Within MS-PBEl, LaTiAu2Ga (I-4m2) is found to have a mean atomic volume of 21.2 A^3/atom.

Ni3PtN (Pm-3m) was studied in PET-OMat-S (machine-learned potential), where its mean atomic volume equals 11.0 A^3/atom.

Within DFT (r2SCAN), GeSi2 (C2/m) is found to have a mean atomic volume of 20.9 A^3/atom.

TaAg2Cu3 (P4mm) (16 GPa) was studied in PET-MAD-S 1.6 (machine-learned potential), where its mean atomic volume equals 13.1 A^3/atom.